DFT results

Formula & Space group & Functional & Remark & Mixing energy relative to SiO2 and CO2 in the P1 structure [meV/atom] \\
\hline
SiCO4 & P1 & HSE06 & doubtful: it includes the strain energy of another functional's geometry & 31.27 \\